{"compound": "Ba2SrMgO", "space_group": "P4/mmm", "method": "DFT (PBEsol)", "remark": "doubtful: the cell and its end members may not have kept one structure", "energy of mixing from Ba3MgO and Sr3MgO in the Pm-3m structure [meV/atom]": 0.108}